| Compound | Space group | Functional | Result | observed |
|---|---|---|---|---|
| HfSiS | P4/nmm | PET-OMAD-S (machine-learned potential) | bulk modulus 136 GPa | - |
| zinc-blende CdSe | F-43m | WC | calculated energy gap 0.4 eV | band gap = 1.67 eV (zincblende) |